First-principles data

| Crystal | System | Method | Remark | Electronic contribution to the reaction energy [eV] | Gibbs free energy change at 200 °C for gaseous reactants and products each at 1 bar [eV] | Gibbs free energy change at 300 °C for gaseous reactants and products each at 1 bar [eV] | Gibbs free energy change at 400 °C for gaseous reactants and products each at 1 bar [eV] |
|---|---|---|---|---|---|---|---|
| the reaction 5/2 [Al(N(CH3)2)3]2(g) + TiF4(g) → TiAl(s) + 4 AlF(g) + 15/2 HN(CH3)2(g) + 15/2 CH3NCH2(g) | - | optB88-vdW//rev-vdW-DF2 | this method missed its lab check, putting depositions too far uphill | 23.43 | 9.88 | 7.28 | 4.70 |
| reaction Rh(acac)3(g) + 18 HCOOH(g) → Rh(s) + 33 CO(g) + 39/2 H2(g) + 9 H2O(g) | acac: acetylacetonate | rev-vdW-DF2 | this method missed its lab check, putting depositions too far uphill | 38.67 | 3.78 | -2.25 | -8.28 |
| reaction MoO2(acac)2(g) + 2 N2H4(g) → Mo(s) + 4 HCN(g) + 6 CO(g) + 9 H2(g) | acac: acetylacetonate | optB88-vdW//rev-vdW-DF2 | this method missed its lab check, putting depositions too far uphill | 14.78 | 1.38 | -0.88 | -3.15 |
| reaction RuOF4(g) + (CH3)2NNH2(g) → Ru(s) + CF2O(g) + HCN(g) + 5/2 H2(g) + 1/2 N2(g) + 2 HF(g) | - | rev-vdW-DF2 | this method missed its lab check, putting depositions too far uphill | -1.30 | -5.21 | -5.88 | -6.56 |
| reaction 5/16 Mo3Si(s) + SiHCl3(g) → 3/16 Mo5Si3(s) + 3/4 SiCl4(g) + 1/2 H2(g) | - | RPBE//rev-vdW-DF2 | not checked against measurements | -0.11 | -0.18 | -0.20 | -0.21 |
| reaction 3 RuSi(s) + Ru(acac)3(g) → 3 SiO2(s) + 4 Ru(s) + 39/4 C(s) + 21/4 CH4(g) | acac: acetylacetonate | r²SCAN+rVV10//rev-vdW-DF2 | this method missed its lab check, putting depositions too far uphill | -16.21 | -18.27 | -18.63 | -18.97 |
| reaction IrCp(CO)2(g) + 29/4 O2(g) → Ir(s) + 7 CO2(g) + 5/2 H2O(g) | - | r²SCAN+rVV10//rev-vdW-DF2 | this method missed its lab check, putting depositions too far uphill | -31.37 | -31.60 | -31.70 | -31.80 |
| reaction Ir(C2H4)2Cp(g) + 1/2 [Al(N(CH3)2)3]2(g) → IrAl(s) + 2/3 CpH(g) + 3 CH3NCH2(g) + 8/3 C2H4(g) + 1/3 CH4(g) | - | optB88-vdW//rev-vdW-DF2 | this method missed its lab check, putting depositions too far uphill | 3.04 | -1.49 | -2.34 | -3.18 |
| gas-to-solid reaction forming one MoSi2(s) from MoBr4(g) and 8 SiH3Cl(g), with 2 SiBr2(g), 4 SiCl2(g) and 12 H2(g) as by-products | - | rev-vdW-DF2 | this method missed its lab check, putting depositions too far uphill | 3.82 | -1.92 | -2.98 | -4.05 |
| the reaction Co(CH2CHCH2)(CO)3(g) + 4 SiH3Cl(g) → CoSi2(s) + CH3CHCH2(g) + 2 SiCl2(g) + 3 CO(g) + 11/2 H2(g) | - | RPBE//rev-vdW-DF2 | this method missed its lab check, putting depositions too far uphill | 2.88 | -1.44 | -2.26 | -3.08 |
| reaction NiCp(NO)(g) + 2 SiH3N(CH3)2(g) → NiSi2(s) + CpH(g) + 2 CH3NCH2(g) + 7/2 H2(g) + NO(g) | - | RPBE//rev-vdW-DF2 | this method missed its lab check, putting depositions too far uphill | 2.42 | -0.76 | -1.33 | -1.90 |